Calculated properties

With DFT-LDA, we obtain for a neutral In monovacancy in CsK2InCl6 (R3) (calculated in a cell of 40 atoms) a M_tot per cell of 3 μ_B and a maximum local spin moment of 0.501 μ_B.
With HSE, we obtain for a neutral S monovacancy (next to 5 Ba and 1 Sn) in Ba3SnS4 (Pmm2) (32-atom supercell, referenced to the pure elements) (remark: doubtful: it includes the strain energy of another functional's geometry) an energy of formation of 3.9 eV.
Calculations on a (10-10) slab of Ti3MoRh2 (P-3m1) (d_slab = 7.5 Å) with r²SCAN yield an E_surf of 2.7 J/m^2.
Calculations on Ge at the Ga position (9-fold site) in Mg2Ga (P31c) (sublattice concentration 1/18) with DFT-LDA (remark: doubtful: it includes the strain energy of another functional's geometry) yield a ΔE_sub of -0.1 eV.